1. MgAlO<sub>5</sub>P in P2<sub>1</sub>/c, p-type transport: r²SCAN+SOC (remark: The holes are so heavy that they may hop rather than move in bands, which the calculation assumes) Seebeck coefficient at 600 K (doping 1e+18 per cm³) 801 μV/K, Seebeck coefficient at 600 K (doping 1e+19 per cm³) 602 μV/K, Seebeck coefficient at 600 K (doping 1e+20 per cm³) 404 μV/K, Seebeck coefficient at 600 K (doping 1e+21 per cm³) 207 μV/K